DFT results

With r²SCAN+D3(BJ), we obtain for Al4 As1 Sb3 in I$\bar{4}$2m, No. 121 a calculated minimum vertical band gap of 1.401 eV.